Calculated properties

Ag₄OF₂ (C2/m) was studied in DFT (r2SCAN), where its oxygen electric field gradient (Vzz) equals -7.42 ×10²¹ V/m², its asymmetry parameter of the electric field gradient at O equals 0.44, its unsigned quadrupole coupling constant (QCC) of O equals 4.59 MHz, its highest nuclear quadrupole resonance frequency of oxygen equals 1.33 MHz, its fluorine electric field gradient (Vzz) equals 4.90 ×10²¹ V/m² and its asymmetry parameter of the electric field gradient at F equals 0.28.
PaBe₁₃ (Fm3̄c) was studied in DFT (r2SCAN), where its protactinium electric field gradient (Vzz) equals 0.00 ×10²¹ V/m².
Pd₃AgAu₄ (C2/m) was studied in DFT (r2SCAN), where its silver electric field gradient (Vzz) equals 2.01 ×10²¹ V/m² and its asymmetry parameter of the electric field gradient at Ag equals 0.06.
Within DFT (r2SCAN), LaRhAu2 (I4/mmm) is found to have a lanthanum electric field gradient (Vzz) of -12.0 ×10²¹ V/m², an asymmetry parameter of the electric field gradient at La of 0.00, an unsigned quadrupole coupling constant (QCC) of La of 59.9 MHz, a highest nuclear quadrupole resonance frequency of lanthanum of 12.8 MHz, a rhodium electric field gradient (Vzz) of -14.2 ×10²¹ V/m² and an asymmetry parameter of the electric field gradient at Rh of 0.00.